Calculated properties

InAgK2P2 (space group Ibam)
functional: r²SCAN+rVV10
net moment: 0.00 μB per atom

Cl2O (space group I41/amd)
functional: r²SCAN+rVV10
net moment: 0.00 μB per atom